{"formula": "amorphous SiO2 surface bearing 4.1 OH groups per nm²", "case": "reaction O-H* + Hf(NMe2)4 → O-Hf(NMe2)3* + HNMe2 (Hf(NMe2)4 = tetrakis(dimethylamido)hafnium) at a full inhibitor layer of acetic acid (bound by AcOH + OH* → C2H3O2* + H2O; 3.4 per nm²), less one molecule per cell,, 1.45 nm² cell", "xc": "ωB97M-V//r2SCAN+rVV10", "remark": "not checked against measurements; from a constrained structure, not a true saddle; one patch of a glass that a learned potential made; the slab has a lower form", "TS energy relative to separated reactants [eV]": -0.86, "transition-state energy relative to the adsorbed state [eV]": 0.21}
{"formula": "(0001) surface of β-Si3N4 terminated by OH (6.0 nm⁻²) and NH (6.0 nm⁻²)", "case": "etch step (*N)2(*NH)SiF + HCl(g) → (*N)(*NH)SiClF + *NH (HCl breaking the Si-N back bond (to *N)), 1.50 nm² cell", "xc": "r2SCAN+rVV10", "remark": "the surface is metastable, as it has a lower form", "change Δp in the outward component of the cell's electric dipole moment from the starting surface to the final state with products adsorbed [e Å]": -0.04}
{"formula": "cyclo[CH(SiH3)CHCHCHCH]* -> (Cp)* + SiH3* on Ni/Si-terminated NiSi(111)", "xc": "rev-vdW-DF2", "remark": "a much lower path may exist; the saddle is mainly another motion than the bond's breaking", "r(Si···C) of the scissile bond in the transition structure [Å]": 2.32, "absolute value of the transition-state imaginary frequency, frozen slab [cm⁻¹]": 145, "net QTAIM charge on the adsorbate in the transition state [e]": -0.44, "zero-point energy correction to the forward activation energy [eV]": -0.05}
{"formula": "reactant complex of the gas-phase ligand exchange Ru(EtCp)(dmpd) + Al(CH3)3 → Ru(EtCp)(CH3) + Al(dmpd)(CH3)2", "case": "singlet; dmpd: 2,4-dimethylpentadienyl", "xc": "ωB97X-D3(BJ)", "ΔS with respect to the free reactants at 298 K and 1 bar [J/(mol K)]": -199.9, "ruthenium–aluminum interatomic distance for the additional bond joining the reactants [Å]": 2.89, "MBO of the extra Ru–Al bond between the two reactants": 0.13, "Hirshfeld charge of the first reactant fragment [e]": 0.37}